DFT results

ordered ZnSn₀.₅Si₀.₂₅Ge₀.₂₅O₃ (R3, rhombohedral); r²SCAN; mean electron mass: 0.25 electron masses
ordered Li₄Si₀.₅Ge₀.₅O₄ (Amm2, orthorhombic), uniaxial strain ε = -0.8% along [010]; GLLB-SC; mean electron mass: 0.72 electron masses
ordered InGa₀.₅Al₀.₅O₃ (Cm, monoclinic), ε = +1.6% along [010], all other strain components zero; PBE; mean electron mass: 0.22 electron masses
Bi₂NiO₆Si (R3, rhombohedral); PBEsol; mean electron mass: 1.53 electron masses
ordered In₀.₈Ga₀.₂P (Cm, monoclinic), (010)-plane biaxial strain: -3%; LDA; mean electron mass: 0.08 electron masses
ordered Zn₀.₇₅Hg₀.₂₅S₀.₇₅Se₀.₂₅ (Pm, monoclinic); PBEsol; mean electron mass: 0.10 electron masses
ordered Ga₁.₅Al₀.₅O₃ (Cm, monoclinic), (100)-plane biaxial strain: +0.5%; GLLB-SC; mean electron mass: 0.32 electron masses
pyrophanite (MnTiO3) (R-3); LDA (remark: doubtful); mean electron mass: 2.47 electron masses
27R-silicon carbide; GFN1-xTB (tight binding); mean electron mass: 0.57 electron masses [lab value: SiC (phase not stated): electron mass = 0.6 m_e]
Cs2Sn4Cl5Br5 (Cm); PBE; mean electron mass: 0.64 electron masses
W4Se5Te3 (Cm); r2SCAN+rVV10 (remark: doubtful); mean electron mass: 0.43 electron masses
ordered W₀.₅Mo₀.₅Se₂ (P6̄m2, hexagonal), (0001)-plane biaxial strain: +1%; GLLB-SC; mean electron mass: 0.66 electron masses